Calculations on the reaction Si-H* + Si(nPr)(OMe)3 → Si-Si(nPr)(OMe)2* + MeOH (ligand exchange on a hydrogen-ended surface) on Si(100)-2×1 with both atoms of every dimer capped by a single H (1.18 nm² surface cell) with rev-vdW-DF2//r2SCAN+rVV10 (remark: not checked against measurements) yield a pre-reaction adsorption energy, negative when bound of -0.50 eV, an energy of the separated products relative to the separated reactants of 0.50 eV, a reaction energy from separated reactants to adsorbed products, before desorption of 0.20 eV and a ΔE_des of the gaseous product of 0.30 eV.